{"formula": "Mg2FeB6", "sg": "Pbam", "xc": "r2SCAN", "D(E_F) [per eV per atom]": 0.20}
{"formula": "MgZnAl", "sg": "Pnma", "xc": "r2SCAN", "D(E_F) [per eV per atom]": 0.26}
{"formula": "WNiRh₂", "sg": "I4/mmm", "xc": "r2SCAN", "D(E_F) [per eV per atom]": 0.83}
{"formula": "CoTi4Te8", "sg": "C2/m", "xc": "r²SCAN+rVV10", "D(E_F) [per eV per atom]": 0.47}
{"formula": "Sr₂Au₄Ga₃Sb", "sg": "P4̄m2", "xc": "r2SCAN", "D(E_F) [per eV per atom]": 0.43}
{"formula": "LaYCu₂GeSi", "sg": "P3m1", "xc": "r2SCAN", "D(E_F) [per eV per atom]": 0.27}
{"formula": "Zr2CuGeSi3", "sg": "Cmcm", "xc": "r2SCAN", "D(E_F) [per eV per atom]": 0.27}
{"formula": "Sr₃LaCu₂O₈", "sg": "Amm2", "xc": "r2SCAN", "D(E_F) [per eV per atom]": 0.17}
{"formula": "Zr₃NiIr₂Zn₂In", "sg": "Amm2", "xc": "r2SCAN", "D(E_F) [per eV per atom]": 0.60}
{"formula": "MgCo₄P₂", "sg": "P4₂/mnm", "xc": "r2SCAN", "D(E_F) [per eV per atom]": 0.58}
{"formula": "La₂Pd₂Ga", "sg": "Immm", "xc": "r2SCAN", "D(E_F) [per eV per atom]": 0.67}
{"formula": "Ca2SbO2Se2", "sg": "C2/m", "xc": "r2SCAN", "D(E_F) [per eV per atom]": 0.20}